First-principles data

With r²SCAN, we obtain for Ca8Ga2Al (C2/m) a heat of formation of -0.3 eV per atom. With r2SCAN+rVV10 shifted to the HSE06 gap, we obtain for CdZn₂Se₃ (Cc) a n at 589 nm along the indicatrix axis 5° from the crystallographic c axis of 2.77, an index of refraction along b at a wavelength of 589 nm of 2.78 and an index of refraction at 589 nm approximately perpendicular to the bc-plane of 2.79. Calculations on YPt₂Ga₂ (I4/mmm) with r²SCAN yield a Ga 4p orbital occupancy per atom of 2.2 and a centre of gravity of the occupied Ga 4p states with respect to the Fermi energy of -4.14 eV. With r²SCAN, we obtain for Na₂AgInF₆ (R3) a shear modulus of 13.7 GPa, a Young's modulus of 37.6 GPa, a lateral contraction ratio ν of 0.37, a ρ_calc of 4.37 g/cc, a bulk modulus B of 46.0 GPa and a universal anisotropy index A^U of 0.27.